DFT results

[r²SCAN+U] Ni6O7 (P-1): maximum atomic magnetic moment μ_max = 1.66 Bohr magnetons, μ0M = 0.00 T, FM stabilisation energy against the most favourable competing order = -53 meV per magnetic atom
[r²SCAN] Al4Co2Mn (I4/mmm, No. 139): maximum atomic magnetic moment μ_max = 3.00 Bohr magnetons, μ0M = 0.17 T, absolute spin polarisation at the Fermi level = 35 %, FM stabilisation energy against the most favourable competing order = 10 meV per magnetic atom
[r²SCAN] CoFeMn6 (P4/mmm, No. 123): maximum atomic magnetic moment μ_max = 3.58 Bohr magnetons, μ0M = 1.01 T, absolute spin polarisation at the Fermi level = 31 %, FM stabilisation energy against the most favourable competing order = -183 meV per magnetic atom
[r²SCAN] Mn2ZnTe4 (Fd-3m, No. 227): maximum atomic magnetic moment μ_max = 4.13 Bohr magnetons, μ0M = 0.49 T, absolute spin polarisation at the Fermi level = 99 %, FM stabilisation energy against the most favourable competing order = 68 meV per magnetic atom
[r²SCAN] Fe4B (Pm-3m, No. 221): maximum atomic magnetic moment μ_max = 3.27 Bohr magnetons, μ0M = 2.16 T, absolute spin polarisation at the Fermi level = 71 %, FM stabilisation energy against the most favourable competing order = 84 meV per magnetic atom [measured: Fe4B (amorphous): saturation magnetisation = 1.61 T (298 K)]
[r²SCAN+U] CoLa2CaO6 (P21/c, No. 14) (remark: the magnetic order is undecided): maximum atomic magnetic moment μ_max = 1.03 Bohr magnetons, μ0M = 0.09 T, FM stabilisation energy against the most favourable competing order = 0.0 meV per magnetic atom
[r²SCAN] MnGe2Te4 (R-3m, No. 166) (remark: the magnetic order is undecided): maximum atomic magnetic moment μ_max = 3.93 Bohr magnetons, μ0M = 0.00 T, absolute spin polarisation at the Fermi level = 0.00 %, FM stabilisation energy against the most favourable competing order = -7 meV per magnetic atom
[r²SCAN] ZrMnO3 (R3c, No. 161): maximum atomic magnetic moment μ_max = 4.08 Bohr magnetons, μ0M = 0.00 T, FM stabilisation energy against the most favourable competing order = -48 meV per magnetic atom
[r²SCAN+U] Mo3Fe2NaO12 (P-1, No. 2): maximum atomic magnetic moment μ_max = 4.00 Bohr magnetons, μ0M = 0.00 T, FM stabilisation energy against the most favourable competing order = -2 meV per magnetic atom
[r²SCAN] GdGa3(BO3)4 (R32) (remark: the magnetic order is undecided): maximum atomic magnetic moment μ_max = 6.89 Bohr magnetons, μ0M = 0.42 T, FM stabilisation energy against the most favourable competing order = 0.0 meV per magnetic atom
[r²SCAN+U] RbVH2P2O6 (Cmc21, No. 36) (remark: the magnetic order is undecided): maximum atomic magnetic moment μ_max = 1.57 Bohr magnetons, μ0M = 0.15 T, FM stabilisation energy against the most favourable competing order = -1 meV per magnetic atom
[r²SCAN] Ti2Co6C (Fm-3m): maximum atomic magnetic moment μ_max = 0.56 Bohr magnetons, μ0M = 0.25 T, absolute spin polarisation at the Fermi level = 86 %
[r²SCAN+rVV10] Sc2YTe (Cmcm, No. 63) (remark: the magnetic order is undecided): maximum atomic magnetic moment μ_max = 0.20 Bohr magnetons, μ0M = 0.11 T, absolute spin polarisation at the Fermi level = 6 %, FM stabilisation energy against the most favourable competing order = 4 meV per magnetic atom
[r²SCAN] ZrSc5C4 (C2/m, No. 12): maximum atomic magnetic moment μ_max = 0.09 Bohr magnetons, μ0M = 0.08 T, absolute spin polarisation at the Fermi level = 33 %
[r²SCAN] Cr3ScMg2S8 (R-3m, No. 166): maximum atomic magnetic moment μ_max = 2.79 Bohr magnetons, μ0M = 0.00 T, FM stabilisation energy against the most favourable competing order = -2 meV per magnetic atom
[r²SCAN] L12 Ti3Al (Pm-3m): maximum atomic magnetic moment μ_max = 0.45 Bohr magnetons, μ0M = 0.00 T, absolute spin polarisation at the Fermi level = 0.00 %, FM stabilisation energy against the most favourable competing order = -5 meV per magnetic atom
[r²SCAN] Sr2BaO (Fd-3m, No. 227): maximum atomic magnetic moment μ_max = 0.36 Bohr magnetons, μ0M = 0.00 T, absolute spin polarisation at the Fermi level = 0.00 %, FM stabilisation energy against the most favourable competing order = -54 meV per magnetic atom
[r²SCAN+U] PtFeO4 (I41md, No. 109): maximum atomic magnetic moment μ_max = 3.91 Bohr magnetons, μ0M = 0.18 T, absolute spin polarisation at the Fermi level = 84 %, FM stabilisation energy against the most favourable competing order = -55 meV per magnetic atom
[r²SCAN+U] CrZnP2O7 (P-1, No. 2) (remark: the magnetic order is undecided): maximum atomic magnetic moment μ_max = 3.10 Bohr magnetons, μ0M = 0.38 T, FM stabilisation energy against the most favourable competing order = -1 meV per magnetic atom
[r²SCAN] TaMnGe (P-62m) (remark: the magnetic order is undecided): maximum atomic magnetic moment μ_max = 3.02 Bohr magnetons, μ0M = 0.21 T, absolute spin polarisation at the Fermi level = 22 %, FM stabilisation energy against the most favourable competing order = -71 meV per magnetic atom
[HSE] WIn3O7 (Cmcm, No. 63) (remark: the magnetic order is undecided): maximum atomic magnetic moment μ_max = 0.25 Bohr magnetons, μ0M = 0.00 T, FM stabilisation energy against the most favourable competing order = -11 meV per magnetic atom
[GGA-PBEsol] Al2CoFe (P4/mmm, No. 123) (remark: the magnetic order is undecided): maximum atomic magnetic moment μ_max = 0.49 Bohr magnetons, μ0M = 0.11 T, absolute spin polarisation at the Fermi level = 64 %, FM stabilisation energy against the most favourable competing order = 4 meV per magnetic atom
[r²SCAN+U] LiUO3 (R3c): maximum atomic magnetic moment μ_max = 0.93 Bohr magnetons, μ0M = 0.00 T, FM stabilisation energy against the most favourable competing order = -7 meV per magnetic atom
[r²SCAN] Co2Nb4N (Fd-3m, No. 227): maximum atomic magnetic moment μ_max = 1.41 Bohr magnetons, μ0M = 0.36 T, absolute spin polarisation at the Fermi level = 74 %, FM stabilisation energy against the most favourable competing order = 42 meV per magnetic atom
[r²SCAN+U] VMg6O8 (I4/mmm, No. 139): maximum atomic magnetic moment μ_max = 0.78 Bohr magnetons, μ0M = 0.00 T, FM stabilisation energy against the most favourable competing order = -1 meV per magnetic atom
[r²SCAN+U] double perovskite barium nickel tungstate: maximum atomic magnetic moment μ_max = 1.73 Bohr magnetons, μ0M = 0.00 T, FM stabilisation energy against the most favourable competing order = -12 meV per magnetic atom [measured: ordered moment = 2.3 μB (perovskite, for Ni, neutron diffraction)]
[r²SCAN] Fe5Ga2Si (P4/mmm): maximum atomic magnetic moment μ_max = 2.84 Bohr magnetons, μ0M = 1.40 T, absolute spin polarisation at the Fermi level = 49 %, FM stabilisation energy against the most favourable competing order = 9 meV per magnetic atom
[HSE] alpha-manganese(II) molybdate: maximum atomic magnetic moment μ_max = 4.20 Bohr magnetons, μ0M = 0.00 T, FM stabilisation energy against the most favourable competing order = -5 meV per magnetic atom
[r²SCAN] SnNbTi2 (P42/mmc, No. 131) (remark: the magnetic order is undecided): maximum atomic magnetic moment μ_max = 0.61 Bohr magnetons, μ0M = 0.28 T, absolute spin polarisation at the Fermi level = 21 %, FM stabilisation energy against the most favourable competing order = 0.0 meV per magnetic atom
[r²SCAN] Co5Fe2Ge (Pbam, No. 55): maximum atomic magnetic moment μ_max = 3.01 Bohr magnetons, μ0M = 1.76 T, absolute spin polarisation at the Fermi level = 47 %, FM stabilisation energy against the most favourable competing order = 146 meV per magnetic atom
[r²SCAN+U] Ti2CrO6 (C2/m, No. 12): maximum atomic magnetic moment μ_max = 1.85 Bohr magnetons, μ0M = 0.28 T, FM stabilisation energy against the most favourable competing order = 2 meV per magnetic atom
[r²SCAN] CrTiC2 (R-3m, No. 166) (remark: the magnetic order is undecided): maximum atomic magnetic moment μ_max = 1.77 Bohr magnetons, μ0M = 0.55 T, absolute spin polarisation at the Fermi level = 70 %, FM stabilisation energy against the most favourable competing order = 1 meV per magnetic atom